r2SCAN+rVV10//rev-vdW-DF2 gives the reaction MoHCp(CO)2* → MoHCp(CO)* + CO* on Mo(110) (remark: this method puts whole depositions too far uphill) a reaction energy for separately adsorbed reactants and products of 0.26 eV. rev-vdW-DF2 gives the reaction Ti(NH3)Br3* → Ti(NH2)Br3* + H* on N/Ti-terminated TiN(100) (remark: this method puts whole depositions too far uphill) a reaction energy for separately adsorbed reactants and products of -0.56 eV. RPBE//rev-vdW-DF2 predicts that CH3NH2* → CH3NH* + H* on Si-terminated TiSi(210) (b < c < a) (remark: not checked against measurements) has a reaction energy for separately adsorbed reactants and products of 0.45 eV. r2SCAN+rVV10//rev-vdW-DF2 predicts that the reaction H2* → 2 H* on Ru(10-11) (remark: not checked against measurements) has a reaction energy for separately adsorbed reactants and products of -0.92 eV. r2SCAN+rVV10//rev-vdW-DF2 predicts that the dissociation step *IrCl(CO)2 → *IrCl(CO) + *CO on the (110) facet of IrAl terminated by both Al and Ir (remark: this method puts whole depositions too far uphill) has a reaction energy for separately adsorbed reactants and products of -0.74 eV. optB88-vdW//rev-vdW-DF2 predicts that the reaction Al(N(CH3)2)(acac)* → Al(N(CH3)2)* + acac* on Al-terminated RuAl(100) (acac: acetylacetonate) (remark: this method puts whole depositions too far uphill) has a reaction energy for separately adsorbed reactants and products of 1.49 eV. rev-vdW-DF2//r2SCAN+rVV10 predicts that the reaction MoCp2H2 → C10H11Mo* + H* (by C-H scission; MoCp2H2 = bis(cyclopentadienyl)dihydridomolybdenum) at a full inhibitor layer of acetic acid (bound by AcOH → C2H3O2* + ½ H2; 7.4 per nm²), less one molecule per cell, on bare W(110) (1.48 nm² cell) (remark: not checked against measurements; a product has no bond to the surface, and might desorb) has a ΔE_rxn (separated reactants → adsorbed products) of 1.34 eV. optB88-vdW//rev-vdW-DF2 predicts that the reaction NH3* → NH2* + H* on Co/Si-terminated CoSi2(110) (remark: not checked against measurements) has a reaction energy for separately adsorbed reactants and products of -0.24 eV. optB88-vdW//rev-vdW-DF2 gives CH3C(CH2)CH3(ads) → CH3C(CH2)CH2(ads) + H(ads) on ε-TaN(10-11) (N termination) (remark: not checked against measurements) a reaction energy for separately adsorbed reactants and products of -0.63 eV. optB88-vdW//r2SCAN+rVV10 gives the reaction Ru(EtCp)2 → Ru(EtCp)* + EtCp* (Ru(EtCp)2 = bis(ethylcyclopentadienyl)ruthenium) at a full inhibitor layer of bis(dimethylamino)dimethylsilane (bound by SiMe2(NMe2)2 → SiC6H17N2* + ½ H2; 0.7 per nm²) on bare Co(0001) (1.47 nm² cell) (remark: not checked against measurements; the inhibitors move aside, over an unknown barrier) a ΔE_rxn (separated reactants → adsorbed products) of -2.15 eV. optB88-vdW//rev-vdW-DF2 predicts that the reaction Sc(CH3NC(CH3)NCH2)(Me-amd)2* → Sc(Me-amd)2* + CH3NC(CH3)NCH2* on Al/Sc-terminated Al3Sc(111) (Me-amd: N,N'-dimethylacetamidinate) (remark: this method puts whole depositions too far uphill) has a reaction energy for separately adsorbed reactants and products of -0.24 eV. rev-vdW-DF2 predicts that the reaction Al(iPr-amd)(CH3)2* → Al(iPr-amd)(CH3)* + CH3* on Cu(111) (iPr-amd: N,N'-diisopropylacetamidinate) (remark: this method puts whole depositions too far uphill) has a reaction energy for separately adsorbed reactants and products of -0.07 eV. r2SCAN+rVV10 gives the reaction O-[C6H11]* + Hf(NMe2)4 → O-Hf(NMe2)3* + [C6H11]NMe2 (Hf(NMe2)4 = tetrakis(dimethylamido)hafnium) at a full inhibitor layer of 3-hexyne (bound by hexyne + H* → C6H11*; 2.5 per nm²) on amorphous HfO2 with 6.7×10¹⁴ OH/cm² (supercell area of 1.19 nm²) (remark: not checked against measurements; one patch of a glass that a learned potential made; the separated products may be too high) a reaction energy including product desorption, relative to the separated reactants of -0.49 eV. rev-vdW-DF2 predicts that SiBr2Cl2* → SiBrCl2* + Br* on the Si-terminated tetragonal MoSi2(112) surface (remark: not checked against measurements) has a reaction energy for separately adsorbed reactants and products of -1.55 eV. optB88-vdW//rev-vdW-DF2 gives cyclo[C(CHCH2)CHCHCHCH](ads) + O(ads) → cyclo[C(CHCH)CHCHCHCH](ads) + OH(ads) on Ir(211) (remark: not checked against measurements) a reaction energy for separately adsorbed reactants and products of 0.46 eV. r2SCAN+rVV10//rev-vdW-DF2 gives the reaction IrCp(CO)2* → IrCp(CO)* + CO* on Si-terminated IrSi(011) (axes b < a < c) (remark: this method puts whole depositions too far uphill) a reaction energy for separately adsorbed reactants and products of -0.25 eV.